[DFT-LDA] thallium(I) iodide (Cmcm, No. 63), ultrathin sheet, 1 layer: cleavage energy E_cl = 0.38 J m-2
[rev-vdW-DF2] orthorhombic GeS (Pnma), sheet, 3 layers: cleavage energy E_cl = 0.49 J m-2